* rock-salt MgO, substitutional Ni on the Mg site, charge +1, spin 1/2, about D4h symmetry, nucleus: Mg with 6 O at 2.08 to 2.11 Å, 4.23 Å from the atom with the most spin, mean of 2 alike: DFT-HSE06 (remark: the isotropic part lacks core polarization) smallest-magnitude principal value of the ²⁵Mg hyperfine tensor -1.62 MHz, principal value of A(²⁵Mg) with the second-largest magnitude -1.62 MHz, largest-magnitude ²⁵Mg A-tensor eigenvalue -2.58 MHz